[r2SCAN meta-GGA] InZn3N3 in R3m: magnetic moment per atom = 0.00 μB per atom
[r2SCAN+U+rVV10] SnTi2O4 in P2_1: mean atomic volume = 13.1 Å³ per atom
[r2SCAN+U] NiGaO3 in Ibca: ρ = 6.03 g/cm^3
[r2SCAN meta-GGA] Rh3F4 in P1: ρ = 7.56 g/cm^3, signed distance to the hull of all other phases (positive above) = 67 meV/atom, cohesive energy per atom = 4.15 eV/atom, electronic density of states at the Fermi level N(EF) = 0.33 per eV per atom
[PBEsol+DMFT at 600 K with a fixed double counting, paramagnetic] Co3Fe2Sb in P-3m1, double counting: fixed, bands: pbesol, kelvin: 600: energy gap from paramagnetic DMFT = 0.0 eV, maximum single-axis long-lived local moment of the paramagnetic phase from DMFT = 2.62 μB, maximum DMFT instantaneous local moment √⟨m_z²⟩ = 2.80 μB
[r2SCAN meta-GGA] PtRh11CrMo3 in Amm2: G-modulus = 127 GPa, Young modulus = 330 GPa
[r2SCAN meta-GGA] Sn3Si3Bi in P3: mean atomic volume = 29.3 Å³ per atom
[DD-RSH-CAM with spin-orbit coupling] ilmenite NaSbO3 in R-3: offset of the lowest direct gap above the band gap calculated with DD-RSH-CAM = 0.11 eV
[r2SCAN meta-GGA] Hf2Ti3Co8Sn3 in Pm-3m: ρ = 9.57 g/cm^3, signed distance to the hull of all other phases (positive above) = 30 meV/atom, cohesive energy per atom = 5.01 eV/atom, electronic density of states at the Fermi level N(EF) = 0.25 per eV per atom
[r2SCAN+U] BaV2O10As2 in Cc: maximum altermagnetic spin splitting = 0.01 eV, average altermagnetic spin splitting = 0.001 eV, energy gain of the most stable altermagnetic configuration over the lowest non-altermagnetic one = 0.2 meV per magnetic atom
[r2SCAN meta-GGA] InRuCaGe2 in Pnma: magnetic moment per atom = 0.00 μB per atom
[r2SCAN meta-GGA] SnTiO4 in Cmmm: ΔHf = -2.57 eV/atom